Calculated properties

* zircon-type ZrSiO₄, N dopant on an O site neighboring a P dopant on a Si site, charge +1, spin 1/2, about Cs symmetry, nucleus: Si with 4 O at 1.62 to 1.63 Å, 3.55 Å from the atom with the most spin, mean of 2 alike: PBEsol on HSE06 geometries net spin within the atom's Voronoi cell 0.000 electrons
* alpha-cristobalite SiO₂ (101) surface carrying 4.9 × 10¹⁴ single silanols/cm², band of the bend of OH bonded to Si (the higher in wavenumber of 2 such; one mode per cell) at the reacting site before the step Ta-O-H* + HfCl4 → Ta-O-HfCl3* + HCl (earlier: TaCl5 binds at O-H and loses Cl as HCl, then H2O replaces the grafted group's Cl with OH, releasing HCl (four times)), in-plane cell area of 1.6 nm²: r²SCAN+rVV10 (remark: not checked against measurements) absolute IR intensity A per cell (E-field perpendicular to the surface) 40 km/mol
* hydroxylated α-Al2O3(0001), with 15.3 bridging OH per nm², band of the Al-O stretch of OH bonded to two Al (mixed with the bend of OH bonded to two Al; 3 modes per cell) at the reacting site after the step O-H* + MoCl5 → O-MoCl4* + HCl, 1.4 nm² cell: rev-vdW-DF2 (remark: the product may have lower forms) average interatomic distance in the bonds that stretch 1.797 Å
* MoCl₅ adsorbed on fluorinated anatase TiO₂(101), with 5.2 terminal F and 5.2 bridging F per nm², molecularly adsorbed at 0.86 per nm²: r²SCAN+rVV10 (remark: not checked against measurements; the gap nearly closes, so it's sensitive to the cell and method) binding energy to the surface (negative if bound) -0.60 eV
* reaction Ru(C6H6)(tmm)* → Ru(C6H6)* + tmm* on Ru(0001) precovered with 7.5 NH per nm², 1.59 nm² cell, tmm: trimethylenemethane: harmonic transition-state theory on RPBE//rev-vdW-DF2 (remark: the layer has a lower arrangement that the search missed; the barrier may be too high, as the path starts above the reactants' lowest state; may be too fast, as any rise to the separated fragments isn't counted) decadic logarithm of the reactive sticking coefficient at 300 °C in the absence of blocking by the layer -36.0
* clean (100) surface of MgO, ligand transfer O* + COF2 → O-COF* + F*, which hands F to a top Mg atom (originally bonded to 5 O), surface area of 1.41 nm² per cell: HSE06-D3(BJ)//r²SCAN+rVV10 (remark: not checked against measurements) ΔE_ads before reaction (negative if bound) -1.44 eV, ΔE from the separated reactants to the product -0.75 eV
* monoclinic zirconium oxide, Os dopant on a Zr site, charge +2, spin 1, about C1 symmetry, nucleus: Zr with 7 O at 2.04 to 2.27 Å, 3.46 Å from the atom with the most spin: DD-PBE0 on HSE06 geometries (remark: not checked against measurements) quadrupolar coupling constant of ⁹¹Zr -28.1 MHz
* clean Ir(111), band of the antisymmetric Pt-C stretch of CH3 bonded to Pt (one mode per cell) at the reacting site after the step Pt(MeCp)Me3 → Pt(MeCp)Me2* + Me*, in-plane cell area of 1.0 nm²: rev-vdW-DF2 (remark: such values missed their lab check in r2SCAN+rVV10; other bonds also changed, which the equation doesn't show; the product may have lower forms) harmonic vibrational frequency 489 cm⁻¹
* H₂* → 2 H* on Al-terminated RuAl(100) with 14.9 Al atoms per nm² preadsorbed, in-plane cell area 1.07 nm²: optB88-vdW//rev-vdW-DF2 (remark: not checked against measurements; the layer is metastable) reaction energy with each species adsorbed separately -0.28 eV
* A-lanthanum(III) oxide, interstitial Al atom: r²SCAN with HSE06 band edges (remark: a lower state may be missing; a further charge may be stable) lowest stable defect charge state -1 e
* In-Ga-O in the amorphous phase (In:Ga at. ratio 2:1), Ga atom (neighbours O at 1.85, 1.87 and 1.87 Å; H at 1.58 Å; nearest metal Ga at 2.88 Å; 1.58 Å from the defect) at interstitial H (charge -1; as H on metal; nearest metals Ga at 1.6 Å, In at 2.3 Å, In at 2.9 Å, In at 3.5 Å and In at 3.6 Å): HSE06 ΔSCF on r²SCAN geometries (remark: not checked against measurements; a learned potential made the glass; usually not the lowest form at this charge; includes a lasting rearrangement of the glass; without the cell's charged background, about 0.2 eV higher per unit of positive charge) ΔBE(Ga 2p) relative to the Ga mean in the defect-free film -0.26 eV
* 4H-carborundum (P6₃mc), F dopant on a C site neighboring a Si-on-C antisite, 4H polytype, charge 0, spin 1/2, on the quasi-cubic site of C and the quasi-cubic site of C, about C1 symmetry, nucleus: Si with 2 C at 1.88 to 1.91 Å and 2 Si at 2.21 to 2.45 Å, 3.21 Å from the atom with the most spin: HSE06 (remark: the isotropic part lacks core polarization) ²⁹Si A-tensor principal component of least magnitude -58.4 MHz, ²⁹Si hyperfine parameter A_2 (principal values ordered by magnitude) -63.0 MHz, silicon-29 hyperfine interaction along the principal axis of strongest coupling -71.9 MHz
* short-circuited Ru(0001)/ZrO₂(111)/Ru(0001) capacitor with a polar Pca2_1 film, 6 cation planes thick, hcp Ru strained to fit the film, abrupt single-domain model, polarization counted from cubic fluorite, with 1/2 O added for each outermost cation at its top interface, polarized away from the top interface: PBEsol with a finer k-mesh on r²SCAN+rVV10 geometries (remark: not checked against measurements; includes any change in the interface's reconstruction) energy relative to the stoichiometric interface (O₂ reference at 0 K, uncorrected) -2.32 eV per O added
* wurtzite GaN (P63mc), Mn on Ga's site next to a vacancy of N, charge 0, spin 5/2, about Cs symmetry, nucleus: Mn with 3 N at 2.06 Å, part of the defect and with the most spin: PBEsol on HSE06 geometries net spin within the atom's Voronoi cell 4.304 electrons
* argutite (germanium oxide), Al dopant on a Ge site neighboring a Ga dopant on a Ge site, charge 0, spin 1, about Cs symmetry, nucleus: O with 2 Ge at 1.85 to 1.89 Å and 1 Al at 1.89 Å, 2.68 Å from the atom with the most spin, mean of 2 alike: DD-PBE0 on HSE06 geometries a_iso(¹⁷O) -1.83 MHz, ¹⁷O dipolar hyperfine coupling T (A∥ = a_iso + 2T) -2.53 MHz, ¹⁷O quadrupolar coupling constant C_Q 6.04 MHz, net spin within the atom's Voronoi cell 0.034 electrons
* MgZn₇Se₈ (F4̄3m), Si dopant on a Se site, site 16e of an ordered alloy, 4 Zn neighbours, ⟨d⟩ = 2.47 Å: HSE06 zero-phonon transition energy for electron capture by the q = 0 defect 1.26 eV, Franck-Condon shift d_FC for capture of an electron by a center of charge 0 0.45 eV, mean phonon energy ħω for electron capture at q = 0 26 meV, lower bound on the Huang–Rhys factor S for electron capture in charge state 0 17.3, classical energy barrier to non-radiative electron capture by the defect in charge state 0 0.37 eV, E_em (radiative e⁻ capture, initial charge 0) 0.81 eV
* am-InGaZnO₄, O atom (bonded to 1 In, 1 Ga and 1 Zn; 2.84 Å from the defect) at an O vacancy with one H 4.2 Å away (charge -1; as H on metal; the missing O was bonded to 2 In, 1 Ga and 1 Zn; the metals nearest to the vacant site are In at 1.6 Å, In at 2.0 Å, Zn at 2.2 Å, Ga at 3.3 Å and Ga at 3.4 Å): LAK on r²SCAN geometries (remark: such values missed their lab check; a learned potential made the glass; metals trap two of the electrons, and in HSE06 such forms are almost never as stable as charge +1) ¹⁷O NMR quadrupolar coupling parameter C_Q 3.82 MHz
* hafnium zirconate (Pc), Al dopant on a Zr site neighboring a N dopant on an O site, polar orthorhombic phase, Hf and Zr in alternate (001) planes, charge +1, spin 1/2, on the O site with 1 Hf and 2 Zr at a mean 2.11 Å, about C1 symmetry, nucleus: Hf with 6 O at 2.03 to 2.20 Å and 1 N at 2.34 Å, 2.34 Å from the atom with the most spin: r²SCAN on HSE06 geometries net spin within the atom's Voronoi cell -0.010 electrons
* 2H-WSe2 (P63/mmc) with S on 6.25% of the Se sites (2.0×10²¹ cm⁻³), bulk layered crystal, periodic array of neutral dopants, at the undoped r2SCAN+rVV10 lattice, no spin-orbit coupling: r²SCAN on r²SCAN+rVV10 geometries (remark: not checked against measurements) number of free carriers per dopant atom in the host bands 0.00
* CH3F adsorbed on Si-terminated HfSi(210) (axes b < c < a): RPBE//rev-vdW-DF2 (remark: the same calculation in rev-vdW-DF2 missed its lab check) ΔE_ads (negative for stable adsorption) -0.17 eV, E_form (ref. CH₄(g), HF(g), H₂(g)) 1.04 eV
* initially adsorbate-free TiN(100) slab with O added at an areal density of 8.4 nm⁻², recoil ejection of O from the surface, individual trajectory of oxygen recoiling perpendicularly outward from the very top of the slab, initial kinetic energy 11.04 eV, 2 O–Ti bonds to the surface, 0 K, 0.71 nm² cell: r²SCAN molecular dynamics outward z-displacement of O at time 51.16 fs 3.54 Å, outward z-displacement of O at time 62.3 fs 4.02 Å
* an N vacancy near the interface of SiO2 on the polar faces of GaN, 0.7 Å into the GaN from interface 2, the N face, (000-1), of GaN against SiO2, at a site bonded to 3 Ga + 1 Si: r²SCAN (remark: one site in one model; the defect moves or rebonds away from this site; includes a wider rearrangement of the stack; the same calculation in HSE06 missed its lab check) Fermi level position above the GaN VBM where the stable charge state changes between +3 and +1 0.70 eV
* Co(CO)₃(NO)/O₂ thermal ALD process for Co on Co(0001), doses: 10 Pa for 2 s then 100 Pa for 10 s, with 5 s purges: a mean-field microkinetic model on r²SCAN+rVV10//rev-vdW-DF2 (worse than guessing on published processes) (remark: this model missed its lab check; the growth of metal is probably false, as such processes give oxides; the model has no sink for the precursor's carbon, so any that stays limits growth; unlimited, CVD-like growth from an endless supply of gas, with solid CoN (which is unstable to its elements at 300 °C, and so stands for an impure film) favoured) net per-cycle Co growth at 200 °C 10 atoms/nm², net per-cycle Co growth at 300 °C 3700 atoms/nm², net per-cycle Co growth at 400 °C 110000 atoms/nm²
* clean Pd(111), intact adsorbed MoO2Cl2, coverage 0.95 × 10¹⁴ cm⁻²: r²SCAN on r²SCAN+rVV10 geometries (remark: at best metastable, as a reacted form is lower) adsorbate-modified work function 5.81 eV
* In-Ga-O in the amorphous phase (In:Ga at. ratio 3:1), In atom (bonded to 6 O; to 5 O without the defect; 2.88 Å from the defect) at interstitial H (charge +1; as a hydroxyl; nearest metals In at 2.5 Å, In at 2.7 Å, In at 2.9 Å, In at 3.2 Å and In at 3.3 Å): HSE06 on r²SCAN geometries (remark: such values missed their lab check, which had only other elements; a learned potential made the glass; the sign means little, as η is near 1) QCC C_Q for In-115 205 MHz
* a single Sn adatom on Ti(0001): PBEsol (remark: the program warned about an electronic state) minimum adatom–Ti distance in the ground-state adsorption geometry 2.72 Å, elevation above the unadsorbed surface's outermost atom at the energetically lowest site 2.18 Å, size of the adatom's Hirshfeld spin moment at its lowest-energy binding site 0.01 Bohr magnetons
* an extra Ag atom in amorphous LaAlO3, charge -1, Fermi level at mid-gap, mean over cells' lowest sites: r²SCAN (remark: not checked against measurements; a learned potential made the glass) solution energy relative to bulk Ag 3.31 eV, formation energy with μ_Ag set to the energy of an isolated Ag atom 0.44 eV
* gaseous Rh(O)H2, name: dihydridooxorhodium: binary-encounter-Bethe (BEB) theory on G0W0 levels//ωB97X-D3(BJ) (remark: not checked against measurements) electron-impact total ionization cross section (TICS) at 70 eV 8.24 Å², electron-impact total ionization cross section (TICS) at 100 eV 8.23 Å², electron-impact total ionization cross section (TICS) at 200 eV 6.89 Å², electron-impact total ionization cross section (TICS) at 500 eV 4.24 Å², electron-impact total ionization cross section (TICS) at 1000 eV 2.62 Å²
* ZnSe:Al (F-43m, N_Al = 3.4×10²⁰ cm⁻³, 1.56% of Zn sites), non-SOC calculation, ordered array of neutral impurities, host at its undoped r2SCAN lattice constants: LAK on r²SCAN geometries (remark: not checked against measurements) rms electron–impurity matrix element times supercell volume at momentum transfer 0.48 Å⁻¹, 0.94 eV from the band edge 100 eV Å³
* Ga-Zn-O in the amorphous phase (Ga:Zn at. ratio 1:1), H that isn't a hydroxyl's at an O vacancy holding one H (charge 0; with one electron trapped on metals): LAK on r²SCAN geometries (remark: not checked against measurements; a learned potential made the glass; such forms are almost never the stable ones; some sites may ionize in a larger cell; some sites aren't minima in HSE06) ¹H A_iso, averaged over the 12 sites where it is bonded to 1 Ga and 1 Zn 67 MHz, ¹H Fermi-contact hyperfine coupling, mean of the 9 sites with 2 bonded Zn 56 MHz
* Ga-Zn-O in the amorphous phase (Ga:Zn at. ratio 5:1), O atom (bonded to 3 Ga; 2.90 Å from the defect) at interstitial H (charge -1; as a hydroxyl; nearest metals Ga at 2.4 Å, Ga at 2.5 Å, Ga at 2.6 Å, Ga at 2.6 Å and Ga at 2.9 Å): r²SCAN (remark: such values missed their lab check; a learned potential made the glass; metals trap two of the electrons; includes a lasting rearrangement of the glass) ¹⁷O NMR quadrupolar coupling parameter C_Q 5.52 MHz, η (EFG) 0.49
* gold (Fm3̄m), gold vacancy at the 60° dislocation with b = 1/2⟨110⟩, b = 1/2⟨110⟩, ξ ∥ ⟨110⟩, (111) glide plane, defect repeated periodically every 8.7 Å along the line: RPBE on PBEsol geometries (remark: the same calculation in r2SCAN missed its lab check in other metals) dislocation binding energy E_b (E_b > 0 means attraction) 0.03 eV